DFT results

Co2Pt2PdNi (P4mm), +1.5% biaxial strain in (001), no Poisson relaxation
functional: PBEsol+SOC
theoretical bandgap: 0.00 eV